Task: estimate the PBEsol on r2SCAN geometries result for Ag at an Ni site in a-Ni50Zr50 (avg. over sites) (remark: the same calculation in r2SCAN missed its lab check; a learned potential made the glass; only 1 site gave a value; sites were chosen for an easy hop of the host's atom).
Answer: relative activation energy for vacancy hopping vs Ni (barrier difference less binding) -0.15 eV

Q: What does HSE06 give for a Pt substitutional on B (Pt_B) in cubic boron arsenide?
A: The nearest-neighbour Pt–As distance, charge state 0 is 2.29 Å, the Δr(Pt) from the lattice site, q = 0 is 0.22 Å, the nearest-neighbour Pt–As distance, charge state -1 is 2.29 Å and the Δr(Pt) from the lattice site, q = -1 is 0.17 Å.

Q: What does HSE06 on r2SCAN geometries (VASP) give for interstitial lithium at a coherent (111) twin boundary in boron phosphide [F-43m, cubic] (ortho-twin, in the +1 charge state) (remark: not checked against measurements; uncertain by about 0.005 eV from the potential step across the fault)?
A: The minimum segregation energy over sites in the planar fault, for the side of the polar fault on which the defect has the lower energy, negative if bound to the fault is 0.014 eV.

Task: estimate the harmonic transition-state theory on r2SCAN+rVV10//rev-vdW-DF2 result for the reaction Mo(PF3)6* → Mo(PF3)5* + PF3* on Si-terminated Mo3Si(110) (remark: the same calculation in rev-vdW-DF2 missed its lab check on barriers).
Answer: log10 of the reaction probability per incident gas molecule at 300 °C -11.6

Task: estimate the HSE06 on r2SCAN geometries result for an O atom (bonded to 3 In; 2.62 Å from the defect) at an O vacancy with one H 4.3 Å away (charge -1; as H on metal; the missing O was bonded to 2 In and 1 Ga; the metals nearest to the vacant site are In at 1.8 Å, In at 2.0 Å, In at 2.2 Å, In at 2.3 Å and In at 3.8 Å) in amorphous In-Ga-O with In:Ga = 2:1 (remark: such values missed their lab check; a learned potential made the glass; it may ionize in a larger cell; metals trap two of the electrons, and in HSE06 such forms are almost never as stable as charge +1).
Answer: nuclear quadrupole coupling constant C_Q of ¹⁷O 4.99 MHz

Q: What does RPBE//r2SCAN+rVV10 give for the etch step (*Ge)GeCl3 + *Ge-Cl → *Ge-*Ge + GeCl4(g), where the two that stay were already bonded before the step (GeCl4 leaving, with a neighbour's Cl; once the site has reacted with 2 HCl) on Ge(111) whose top-layer Ge atoms each carry one Cl (1.25 nm² supercell) (remark: r2SCAN+rVV10 missed its lab check on barriers; includes the strain of a crowded layer; its electronic state is in doubt)?
A: The E_a is -0.45 eV and the overall barrier including desorption (largest rise from any state to a later one) is 0.00 eV.

Task: estimate the DD-PBE0 on HSE06 geometries result for F on O's site next to interstitial H in HfSiO4 [I41/amd] (charge -1, spin 1/2, about C1 symmetry) (remark: this charge is never the stable one).
Answer: sum of F atomic spin populations 0.03 electrons, sum of H atomic spin populations 0.08 electrons, sum of Hf atomic spin populations 0.65 electrons, sum of O atomic spin populations 0.20 electrons and sum of Si atomic spin populations 0.04 electrons

Task: estimate the r²SCAN result for an O atom (bonded to 1 In and 3 Zn; 3.95 Å from the defect) at interstitial H (charge -1; as a hydroxyl; nearest metals Zn at 2.7 Å, In at 2.7 Å, Zn at 2.8 Å, Zn at 3.1 Å and Zn at 3.1 Å) in amorphous In-Zn oxide (In:Zn = 1:2) (remark: not checked against measurements; a learned potential made the glass; it may ionize in a larger cell; metals trap two of the electrons, and in HSE06 such forms are almost never as stable as charge +1; includes a lasting rearrangement of the glass; without the cell's charged background, about 0.2 eV higher per unit of positive charge; with the core hole its sign may differ).
Answer: initial-state O 1s core-level shift (CLS) from the mean O binding energy in the defect-free film 0.23 eV and change in the atom's initial-state O 1s binding energy on introducing the defect -0.23 eV

Q: What does LDA give for a bilayer of SnSSe (Se-Sn-S from the bottom) on SnSSe (S-Sn-Se from the bottom) in AbC AcB stacking (bottom-up stacking notation, uppercase anions) (remark: not checked against measurements)?
A: The calculated band gap E_g is 0.65 eV.

Task: estimate the LAK with a full core hole on r2SCAN geometries result for an O atom (neighbours Ga at 1.92 Å (which has 4 O), Zn at 1.95 Å (4 O), Ga at 2.00 Å (5 O), Ga at 2.01 Å (4 O); 2.87 Å from the defect) at an O vacancy (charge 0; the missing O was bonded to 2 Ga; nearest metals Ga at 1.7 Å, Ga at 1.7 Å, Zn at 2.7 Å, Ga at 2.9 Å and Zn at 3.1 Å) in amorphous In-Ga-Zn oxide (In:Ga:Zn = 1:4:1) (1 eV broadening, energy scale calibrated to ZnO's measured peak) (remark: such values missed their lab check; a learned potential made the glass).
Answer: oxygen K-edge photoabsorption onset (defined by σ reaching 0.25 Mb) 532.69 eV, absorption-weighted mean photon energy ⟨E⟩ at the O K edge from 528 to 548 eV 539.06 eV, O K-edge XANES peak energy (peak 1 of 2) 534.9 eV and energy position of oxygen K-edge XANES peak 2 of 2 539.4 eV

Task: estimate the r2SCAN + Kubo-Greenwood on PBEsol geometries result for randomly distributed substitutional Cl on W sites in tungsten [Im-3m, cubic] (defect-to-lattice-site ratio 12.0:100, frozen ions, orientationally averaged) (remark: spin-orbit coupling, which is left out, would probably raise it; the lattice partly rebuilt itself on relaxing).
Answer: residual (zero-temperature) resistivity 127 μΩ cm and specific residual resistivity of the defects ρ_0/c 11 μΩ cm per % of sites

Task: estimate the rev-vdW-DF2 result for atomic Br adsorbed on Si-terminated TaSi2(10-12) precovered with 7.9 Br per nm² (supercell area of 1.53 nm²) (remark: this method missed its lab check on clean surfaces; the surface itself rearranges; the layer rearranges into a higher form than its reference, and a lower one may exist; an adsorbed state may be short-lived; the layer has a lower arrangement that the search missed; may include a further rebuilding of the surface).
Answer: E_ads (negative if bound) -1.67 eV and weakening of adsorption relative to the clean surface (positive if weaker) 1.49 eV

Task: estimate the transition-state theory on r2SCAN+rVV10 result for the reaction Si-O + CH3OH → Si-OCH3 + H-O of one molecule with one Si-O bond in organosilicate glass (SiCOH) with CH3/Si = 1/3 (Si30C10O55H30 model) (scission of a representative 1.6 Å bond, with 4 O around the attacked silicon and 2 Si subtending 147° at the leaving oxygen) (remark: not checked against measurements; the glass is a bond-switching model; leaves out any barrier to the bond's final parting; no tunnelling or back reaction).
Answer: log10 of the frequency factor in s⁻¹ at 900 °C, zero-point term included 12.4

Q: What does r²SCAN give for a complex of a Mg substitutional on Ga and a Mg substitutional on Ga (Mg_Ga–Mg_Ga) in wurtzite gallium nitride (global-minimum configuration found for each charge state) (remark: the pair may not be bound; not checked against measurements)?
A: The lowest principal value of the force dipole tensor at defect charge q = -2, Fermi level at the top of the valence band (positive when it dilates the crystal) is 6.7 eV, the intermediate principal value of the force dipole tensor (elastic dipole, positive for dilation of the crystal) in the -2 charge state, E_F at the valence band top is 6.9 eV and the largest principal value of the elastic dipole tensor in charge state -2 with the Fermi level at the VBM (positive for lattice expansion) is 9.8 eV.

Task: estimate the r2SCAN+rVV10 result for the band of the Hf-Cl stretch of Cl bonded to Hf (the lower in wavenumber of 2 such; one mode per cell) at the reacting site after the step N-H* + HfCl4 → N-HfCl3* + HCl on β-Si3N4(10-10) with 4.5 NH2 and 4.5 NH per nm² (1.3 nm² cell) (remark: the product may have lower forms; less sure, as it couples to atoms that were held).
Answer: share of the assigned vibration in the band 60 %

Q: What does RPBE//rev-vdW-DF2 give for SiH2I2 adsorbed on Si-terminated C54-TiSi2(111) precovered with 3.9 (Cp) per nm² (supercell area of 1.82 nm²) (remark: the same calculation in rev-vdW-DF2 missed its lab check on clean surfaces; an adsorbed state may be short-lived; it may split as it lands; the layer has a lower arrangement that the search missed)?
A: The E_ads (negative if bound) is 0.27 eV.